r²SCAN gives oxygen-vacancy–nitrogen complex near the interface of an amorphous La₂O₃ film on amorphous HfO₂ (within non-crystalline HfO₂, 0.5 Å from interface no. 1) (remark: one site in one model; includes a wider rearrangement of the stack; not checked against measurements) a binding energy with respect to atomic N (positive = exothermic binding), q = +1 → +1 of 4.43 eV. r2SCAN+rVV10 gives the sulfur-vacancy–nitrogen complex near the interface of amorphous-HfO₂-capped monolayer MoS₂ (z = 1.5 Å into the MoS₂ monolayer, with z = 0 at interface 1) (remark: one site in one model; not checked against measurements) a binding energy with respect to atomic N (positive = exothermic binding), q = 0 → 0 of 5.91 eV, an energy to remove the bound N as a free atom, with E_F at the VBM of monolayer MoS₂ of 6.12 eV and an E_bind (free N atom reference, >0 = bound), E_F at midgap of single-layer MoS₂ of 6.10 eV. HISS gives V_O+N near the a-Al₂O₃/SnO(001) interface (in the SnO, 2.7 Å away from interface 1) (remark: one site in one model; includes a wider rearrangement of the stack; a lower state of another sort isn't counted; not checked against measurements) a N binding energy E_b (free-atom reference, E_F at the SnO VBM, positive = bound) of 2.88 eV, an E_b vs. free N atom (E_F = E_v + E_g/2 in SnO, > 0 if bound) of 3.49 eV and a N binding energy E_b (free-atom reference, positive if bound, E_F at the SnO CBM) of 4.09 eV. HSE06 gives oxygen-vacancy–nitrogen complex near the interface of an amorphous ZrO₂ film on amorphous Al₂O₃ (within non-crystalline Al₂O₃, 0.1 Å from interface no. 1) (remark: one site in one model; not checked against measurements) a binding energy with respect to atomic N (positive = exothermic binding), q = +1 → +1 of 4.72 eV, a binding energy with respect to atomic N (positive = exothermic binding), q = 0 → 0 of 6.27 eV, a binding energy with respect to atomic N (positive = exothermic binding), q = -1 → -1 of 8.60 eV and a binding energy with respect to atomic N (positive = exothermic binding) at E_F = E_C of amorphous ZrO₂ of 8.60 eV. r²SCAN gives an O vacancy with added N near the interface of amorphous HfO2 on amorphous InGaZn4O7 (0.2 Å into the amorphous HfO2 from interface 1) (remark: one site in one model; the defect moves or rebonds away from this site; a lower structure may be missing; the passivant doesn't stay bonded at the defect; a nearby site is lower; a lower state of another sort isn't counted; includes a wider rearrangement of the stack; not checked against measurements) a binding energy of N relative to a free N atom (positive if bound), Fermi level at the VBM of amorphous InGaZn₄O₇ of 4.75 eV and a binding energy with respect to atomic N (positive = exothermic binding) at E_F = E_V + E_g/2 of amorphous InGaZn₄O₇ of 2.77 eV. HSE06 gives an O vacancy with added N near the interface of amorphous Al2O3 on amorphous InGaZnO4 (6.4 Å into the amorphous InGaZnO4 from interface 1) (remark: one site in one model; the defect moves or rebonds away from this site; a lower structure may be missing; the passivant doesn't stay bonded at the defect; includes a wider rearrangement of the stack; an unsure charge correction; its depth differs with its charge; not checked against measurements) a binding energy of N relative to a free N atom (positive if bound), Fermi level at the VBM of amorphous InGaZnO₄ of 7.41 eV and a binding energy with respect to atomic N (positive = exothermic binding) at E_F = E_V + E_g/2 of amorphous InGaZnO₄ of 3.47 eV. r²SCAN gives a regular Si-Si bond with added N near the interface of SiO2 on Si0.5Ge0.5(001) strained to Si (1.6 Å into the Si0.5Ge0.5 from interface 1) (remark: one site in one model; its rebonding leaves an atom further out short of a bond; not checked against measurements) a binding energy with respect to atomic N (positive = exothermic binding), q = 0 → 0 of 5.99 eV and a N binding energy E_b (free-atom reference, positive if bound, E_F at the Si₀.₅Ge₀.₅ CBM) of 6.38 eV.